Calculated properties

Sc3Zr3FeSb2 (P-62m) / r²SCAN / Sb 5s orbital occupancy per atom: 1.5 / normalized first moment of the occupied Sb 5s projected density of states about EF: -10.19 eV / Sb 5p orbital occupancy per atom: 3.8 / normalized first moment of the occupied Sb 5p projected density of states about EF: -3.54 eV
YbCoGe2 (Cmcm) / r²SCAN / Ge 4s orbital occupancy per atom: 1.3 / normalized first moment of the occupied Ge 4s projected density of states about EF: -9.01 eV / Ge 4p orbital occupancy per atom: 2.8 / normalized first moment of the occupied Ge 4p projected density of states about EF: -3.34 eV
orthorhombic FeNiRh4 (Pmmm, No. 47) / r²SCAN / Fe 3d orbital occupancy per atom: 6.5 / normalized first moment of the occupied Fe 3d projected density of states about EF: -3.52 eV / Ni 3d orbital occupancy per atom: 8.7 / normalized first moment of the occupied Ni 3d projected density of states about EF: -1.92 eV / Rh 4d orbital occupancy per atom: 8.2 / normalized first moment of the occupied Rh 4d projected density of states about EF: -3.08 eV
monoclinic Cs3PbF6 (P2_1/c, No. 14) / r²SCAN / Cs 5p orbital occupancy per atom: 5.9 / barycentre of the filled part of the Cs 5p band referenced to the valence band edge Ev: -7.27 eV / Pb 6s orbital occupancy per atom: 1.4 / barycentre of the filled part of the Pb 6s band referenced to the valence band edge Ev: -5.81 eV / Pb 6p orbital occupancy per atom: 0.7 / barycentre of the filled part of the Pb 6p band referenced to the valence band edge Ev: -4.41 eV
monoclinic CsK2Tl3I6 (C2/m, No. 12) / r2SCAN+rVV10 / Tl 6p orbital occupancy per atom: 0.9 / I 5p orbital occupancy per atom: 5.5 / barycentre of the filled part of the I 5p band referenced to the valence band edge Ev: -1.14 eV
monoclinic Y6NiS5 (C2/m, No. 12) / r²SCAN / Y 4d orbital occupancy per atom: 2.1 / Ni 3d orbital occupancy per atom: 8.8 / normalized first moment of the occupied Ni 3d projected density of states about EF: -2.05 eV / S 3p orbital occupancy per atom: 4.7 / normalized first moment of the occupied S 3p projected density of states about EF: -5.05 eV
hexagonal ZrRh6Ge4 (P-6m2, No. 187) / r²SCAN / Ge 4p orbital occupancy per atom: 2.7 / normalized first moment of the occupied Ge 4p projected density of states about EF: -4.30 eV
rhombohedral cesium manganese chloride (R-3m, No. 166) / r2SCAN+U+rVV10 / Cs 5p orbital occupancy per atom: 6.0 / barycentre of the filled part of the Cs 5p band referenced to the valence band edge Ev: -6.66 eV / Mn 3d orbital occupancy per atom: 5.2 / barycentre of the filled part of the Mn 3d band referenced to the valence band edge Ev: -2.75 eV / Cl 3p orbital occupancy per atom: 5.7 / barycentre of the filled part of the Cl 3p band referenced to the valence band edge Ev: -2.16 eV
monoclinic Co8Rh2Pt (C2/m, No. 12) / r²SCAN / Co 3d orbital occupancy per atom: 7.7 / normalized first moment of the occupied Co 3d projected density of states about EF: -2.92 eV / Rh 4d orbital occupancy per atom: 8.4 / normalized first moment of the occupied Rh 4d projected density of states about EF: -3.16 eV / Pt 5d orbital occupancy per atom: 9.1 / normalized first moment of the occupied Pt 5d projected density of states about EF: -4.22 eV
cubic Sr2InRuO6 (Fm-3m, No. 225) / r²SCAN / In 5s orbital occupancy per atom: 0.4 / barycentre of the filled part of the In 5s band referenced to the valence band edge Ev: -6.72 eV / In 5p orbital occupancy per atom: 0.7 / barycentre of the filled part of the In 5p band referenced to the valence band edge Ev: -4.42 eV / Ru 4d orbital occupancy per atom: 5.5 / barycentre of the filled part of the Ru 4d band referenced to the valence band edge Ev: -4.42 eV
orthorhombic CsMgPuSe3 (Cmcm, No. 63) / r2SCAN+rVV10 / Cs 5p orbital occupancy per atom: 6.0 / barycentre of the filled part of the Cs 5p band referenced to the valence band edge Ev: -8.55 eV / Pu 6d orbital occupancy per atom: 2.1 / Pu 5f orbital occupancy per atom: 5.3 / barycentre of the filled part of the Pu 5f band referenced to the valence band edge Ev: -0.53 eV / Se 4p orbital occupancy per atom: 4.9
tetragonal CrGeWO6 (P4_2nm, No. 102) / r2SCAN+U / W 5d orbital occupancy per atom: 3.2 / barycentre of the filled part of the W 5d band referenced to the valence band edge Ev: -4.35 eV / O 2p orbital occupancy per atom: 5.0 / barycentre of the filled part of the O 2p band referenced to the valence band edge Ev: -3.93 eV
orthorhombic TiCuGe (Pnma, No. 62) / r²SCAN / Ti 3d orbital occupancy per atom: 3.0 / normalized first moment of the occupied Ti 3d projected density of states about EF: -1.79 eV / Cu 3d orbital occupancy per atom: 9.7 / normalized first moment of the occupied Cu 3d projected density of states about EF: -3.91 eV / Ge 4s orbital occupancy per atom: 1.4 / normalized first moment of the occupied Ge 4s projected density of states about EF: -9.68 eV
Y3Pt12Sb (P4/mmm) / r²SCAN / Y 4d orbital occupancy per atom: 2.2 / normalized first moment of the occupied Y 4d projected density of states about EF: -3.42 eV / Pt 5d orbital occupancy per atom: 9.0 / normalized first moment of the occupied Pt 5d projected density of states about EF: -3.14 eV / Sb 5s orbital occupancy per atom: 1.7 / normalized first moment of the occupied Sb 5s projected density of states about EF: -10.26 eV
monoclinic Na2Zn2(C2O4)3·2H2O (P2_1/c, No. 14) / r2SCAN+rVV10 / O 2p orbital occupancy per atom: 4.8 / barycentre of the filled part of the O 2p band referenced to the valence band edge Ev: -3.60 eV
orthorhombic YIrCu (Imma, No. 74) / r²SCAN / Y 4d orbital occupancy per atom: 2.2 / normalized first moment of the occupied Y 4d projected density of states about EF: -2.86 eV / Ir 5d orbital occupancy per atom: 8.1 / normalized first moment of the occupied Ir 5d projected density of states about EF: -2.75 eV / Cu 3d orbital occupancy per atom: 9.7 / normalized first moment of the occupied Cu 3d projected density of states about EF: -3.26 eV
tetragonal ZnIrNbO6 (P4_2nm, No. 102) / r²SCAN / O 2p orbital occupancy per atom: 4.9 / barycentre of the filled part of the O 2p band referenced to the valence band edge Ev: -3.95 eV
monoclinic C16H14N2OS2 (C2, No. 5) / r2SCAN+rVV10 / N 2p orbital occupancy per atom: 3.5 / barycentre of the filled part of the N 2p band referenced to the valence band edge Ev: -3.49 eV / S 3p orbital occupancy per atom: 3.8 / barycentre of the filled part of the S 3p band referenced to the valence band edge Ev: -2.77 eV
monoclinic In3AsSe3 (Cm, No. 8) / r2SCAN+rVV10 / In 5s orbital occupancy per atom: 1.0 / barycentre of the filled part of the In 5s band referenced to the valence band edge Ev: -6.21 eV / In 5p orbital occupancy per atom: 1.6 / As 4s orbital occupancy per atom: 1.5 / barycentre of the filled part of the As 4s band referenced to the valence band edge Ev: -10.80 eV / As 4p orbital occupancy per atom: 3.8
triclinic C11H11N3S2 (P-1, No. 2) / r2SCAN+rVV10 / S 3p orbital occupancy per atom: 4.0 / barycentre of the filled part of the S 3p band referenced to the valence band edge Ev: -2.57 eV
monoclinic NiSc2NpO8 (C2/m, No. 12) / r2SCAN+U / Ni 3d orbital occupancy per atom: 8.0 / barycentre of the filled part of the Ni 3d band referenced to the valence band edge Ev: -3.60 eV / Sc 3d orbital occupancy per atom: 1.1 / barycentre of the filled part of the Sc 3d band referenced to the valence band edge Ev: -2.63 eV / Np 6d orbital occupancy per atom: 1.7 / barycentre of the filled part of the Np 6d band referenced to the valence band edge Ev: -4.23 eV
tetragonal Ti5CoZn4 (P4/mmm, No. 123) / r²SCAN / Ti 3d orbital occupancy per atom: 3.1 / normalized first moment of the occupied Ti 3d projected density of states about EF: -1.58 eV / Co 3d orbital occupancy per atom: 7.8 / normalized first moment of the occupied Co 3d projected density of states about EF: -2.48 eV / Zn 3d orbital occupancy per atom: 9.9 / normalized first moment of the occupied Zn 3d projected density of states about EF: -7.29 eV
orthorhombic CsPtUSe3 (Cmcm, No. 63) / r2SCAN+rVV10 / Cs 5p orbital occupancy per atom: 6.0 / normalized first moment of the occupied Cs 5p projected density of states about EF: -8.93 eV / Pt 5d orbital occupancy per atom: 8.8 / normalized first moment of the occupied Pt 5d projected density of states about EF: -3.04 eV / U 6d orbital occupancy per atom: 2.6 / U 5f orbital occupancy per atom: 2.9
hexagonal LaGaSi (P6_3/mmc, No. 194) / r²SCAN / La 5d orbital occupancy per atom: 2.2 / normalized first moment of the occupied La 5d projected density of states about EF: -2.36 eV / La 4f orbital occupancy per atom: 0.1 / normalized first moment of the occupied La 4f projected density of states about EF: -1.99 eV / Ga 4s orbital occupancy per atom: 1.0 / normalized first moment of the occupied Ga 4s projected density of states about EF: -7.87 eV